DFT results

1. (102) ordered In0.75Ga0.25Sb surface (space group I-42m, #121): the study of adsorption in HSE06+D4 (starting from r2SCAN+rVV10's structures) ΔE_ads(NH3) at the HSE06-D4 level -1.14 eV
2. (0001) Ni4O8Sr surface (space group R-3m, #166), slab: large: the study of adsorption in HSE06+D4 (starting from r2SCAN's structures) ΔE_ads(NH3) at the HSE06-D4 level -1.28 eV
3. CaAl2O4 (calcium monoaluminate) (space group P21, #4), (10-1) facet: the study of adsorption in HSE06+D4 (starting from r2SCAN's structures) ΔE_ads(NH3) at the HSE06-D4 level -1.35 eV
4. (100) Li2O6TeTi surface (space group Pnn2, #34): the study of adsorption in HSE06+D4 (starting from r2SCAN's structures) ΔE_ads(NH3) at the HSE06-D4 level -1.26 eV